Simulation summary

MoPO4 in No. 63, vanadium dopant on a Mo site, on 1 of 8 sublattice sites | DFT-r2SCAN (remark: not the ground state) | a 5.249 angstrom | lattice parameter b 8.021 angstrom | c 6.637 angstrom | mean distance between the dopant and its 6 nearest neighbours 2.059 angstrom | atomic volume change ΔΩ/Ω0 -1.043 %
scheelite-type CaMoO4, Zr dopant on a Ca site (Zr_{Ca}), on 1 of 4 sublattice sites | r2SCAN+rVV10 (remark: doubtful: the result may have an error that comes from the set-up or the analysis) | highest spin moment of any atom 0.479 μB